Simulation summary

rock-salt InN [Fm-3m]
functional: DFT-PBE
ν_H: 0.251
polycrystalline longitudinal sound velocity: 5.910 km/s
transverse elastic wave velocity in the polycrystal: 3.408 km/s
Debye temperature Θ_D from the average sound velocity: 478.6 K
lab value: InN (P63mc): Debye temperature 660 K (298 K)

face-centered cubic titanium
functional: DFT (r2SCAN)
density of states within about 0.2 eV of the Fermi energy: 1.559 states/eV per atom
average electron speed at the Fermi level: 3.495 10⁵ m/s

ordered BiGa0.5Al0.5O3 [P-6m2, hexagonal]
functional: DFT-PBEsol
effective mass of electrons: 0.28 m_0

MoRuN2 [P3m1, trigonal], at 15 GPa
functional: PET-OMAD-S (machine-learned potential)
mean atomic volume: 9.4 A^3/atom